Formula; System; Method; Remark; Result
one manganese atom on an unsupported 1H-MoSe₂ monolayer with two neighbouring columns of selenium removed; at its adsorption site; r²SCAN+rVV10; this method missed its lab check; out-of-plane distance from the centre plane of the sheet 1.63 angstrom
one Y atom on suspended single-layer 1T-HfSe₂ with a closest-spaced pair of V_Se, one per face; at the preferred binding site; r²SCAN+rVV10; -; "out-of-plane distance from the centre plane of the sheet 2.31 angstrom; electrons lost by Y according to Bader charge analysis 1.23 e; distance of closest approach between Y and Se atoms 2.71 angstrom; distance of closest approach between Y and Hf atoms 3.18 angstrom"
one Sr atom on free-standing monolayer 1H-MoS2 with three empty S columns about one ring; where it lands; r²SCAN+rVV10; this method missed its lab check; out-of-plane distance from the centre plane of the sheet 2.85 angstrom
one Cs atom on free-standing monolayer 1T-PtSe2 with two Se vacancies, one in each face and as close as they can be; where it lands; r²SCAN+rVV10; this method missed its lab check; out-of-plane distance from the centre plane of the sheet 3.15 angstrom